DFT results

| Formula | System | Functional | Remark | Binding energy per atom against isolated adatoms (positive if bound) [eV] | Energy per atom relative to the bulk metal [eV] | Binding energy per atom against free atoms (positive if bound) [eV] |
|---|---|---|---|---|---|---|
| a 2-atom Ru cluster on 4H-SiC(0001), with one H on each top Si atom | lowest form found, including any reaction with the surface | r²SCAN+rVV10 | this method missed its lab check; it reacts with the surface, and a lower structure may well be missing | 1.12 | 2.48 | 4.19 |